DFT results

When tetragonal K3(O2)I (P4/mmm, tetragonal) is calculated with r2SCAN+rVV10, the energy of formation is -1.38 eV/atom.
We ran DFT-r2SCAN on tetragonal LaRu2As2 (I4/mmm, tetragonal) and found that its volume is 19.0 Å³/atom.
When orthorhombic Mo6B5 (Amm2, orthorhombic) (spin-orbit: if heavy) is calculated with DFT-r2SCAN, the logarithmic mean energy of the phonons that couple in r2SCAN, with any correction for spin-orbit coupling is 28.1 meV, the London penetration depth without defects in r2SCAN, with any correction for spin-orbit coupling is 61 nm, the coherence length without defects in r2SCAN, with any correction for spin-orbit coupling is 34 nm, the spread of the superconducting gap over the Fermi surface in r2SCAN, with any correction for spin-orbit coupling is 37 % and the product of λ and the phonons' mean square energy in r2SCAN, with any correction for spin-orbit coupling is 947 meV².
When ullmannite-type BiIrS is calculated with r2SCAN+rVV10, the net moment is 0.00 μB/atom.
When MgGa2SnAs4 (I-4) is calculated with an optimally tuned hybrid (PBE-based, with a spin-orbit correction), the calculated excess of the least direct gap over the band gap, by the optimally tuned hybrid is 0.00 eV.
We ran phonons alone in r2SCAN, at 300 K on orthorhombic Rh2Si (Pnma, orthorhombic) and found that its mean free path of electrons at 300 K in r2SCAN, with any correction for spin-orbit coupling is 3.2 nm and its phonon-limited resistivity at 300 K is 53.91 μΩ cm.
When BaMgO2 (P3121) is calculated with DFT-HSE06, the lattice thermal conductivity in its best direction at 300 K by the Boltzmann equation in HSE06 is 4.03 W/(m K).
We ran Boltzmann equation in r2SCAN, with In's mass set to 52 on rhombohedral InCrS3 (R-3, rhombohedral) (temperature: 300, mass of: In, mass: 52.0) (remark: without scattering by spins) and found that its lattice thermal conductivity along b at 300 K by the Boltzmann equation in r2SCAN, with one element's mass changed is 6.35 W/(m K) and its lattice thermal conductivity along c at 300 K by the Boltzmann equation in r2SCAN, with one element's mass changed is 6.26 W/(m K).
When hexagonal Ti5Si3C (P6_3/mcm, hexagonal) is calculated with DFT-r2SCAN, the phonon-limited resistivity at 300 K is 60.2 μΩ cm.
When ZnMnS2 (I-42d) is calculated with DFT-r2SCAN, the energy of formation is -1.04 eV/atom.
We ran r2SCAN+rVV10 with independent particles and HSE06's gap, where absorption reaches 1 per μm on trigonal Al5Nb3O12 (P-3c1, trigonal) (remark: by direct transitions alone, 0.09 eV above the indirect gap) and found that its photon energy at which absorption reaches 1 per μm is 2.67 eV.
When AlSi4As (Pmn21) is calculated with DFT-r2SCAN, the density is 2.81 g/cm³, the energy above competing phases is 38 meV/atom and the cohesive energy is 4.36 eV/atom.
We ran DFT-HSE06 on monoclinic Li2GeSe3 (Cc, monoclinic) and found that its calculated least direct gap is 2.68 eV and its calculated band gap with spin-orbit coupling is 2.58 eV.
When monoclinic CsB6As5 (C2/m, monoclinic) is calculated with DFT-HSE06, the energy of formation is -0.28 eV/atom.
We ran r2SCAN+rVV10 on NbSe2I2 (C2/m) (temperature: 300) and found that its lattice thermal conductivity in its best direction at 300 K by the Boltzmann equation in r2SCAN is 4.20 W/(m K), its mean lattice thermal conductivity with one isotope of each element at 300 K by the Boltzmann equation in r2SCAN is 2.67 W/(m K), its share of the heat-carrying phonons' scattering that is by four-phonon collisions at 300 K by the Boltzmann equation in r2SCAN is 5.8 %, its free path beyond which half of the heat is carried at 300 K by the Boltzmann equation in r2SCAN is 45.5 nm, its lattice thermal conductivity along a at 300 K by the Boltzmann equation in r2SCAN is 3.08 W/(m K) and its lattice thermal conductivity along b at 300 K by the Boltzmann equation in r2SCAN is 4.20 W/(m K).
We ran DFT-r2SCAN on monoclinic Hf5VC6 (C2/m, monoclinic) and found that its energy of formation is -0.92 eV/atom.
When YSiS3 (R-3) is calculated with DFT-r2SCAN, the bulk modulus is 23 GPa.
We ran DFT-r2SCAN on tetragonal Ba4Sn (P4/nbm, tetragonal) and found that its calculated band gap is 0.00 eV.
We ran DFT-r2SCAN on orthorhombic RbCu2VTe4 (Ama2, orthorhombic) and found that its density is 5.22 g/cm³, its energy above competing phases is -6 meV/atom and its cohesive energy is 3.32 eV/atom.
We ran r2SCAN+rVV10 on cubic Ba2AgAs (Fm-3m, cubic) and found that its density is 6.00 g/cm³, its energy above competing phases is 79 meV/atom and its cohesive energy is 3.54 eV/atom.
When the (101) surface of CaLaAg2O4 (P4/mmm) is calculated with DFT-PBEsol (remark: perhaps lowered by a distortion), the surface energy is 0.47 J/m2.
We ran DFT-r2SCAN on orthorhombic La2NiTe6 (Amm2, orthorhombic) and found that its density is 6.79 g/cm³, its energy above competing phases is 80 meV/atom, its cohesive energy is 3.98 eV/atom and its states at Fermi level is 0.34 per eV per atom.
When rhombohedral Sb2O3Cl3 (R32, rhombohedral) is calculated with r2SCAN+rVV10, the volume is 18.8 Å³/atom.
When KBa3Ti2Ta2O12 (P-4m2) is calculated with DFT-r2SCAN, the bulk modulus is 183 GPa.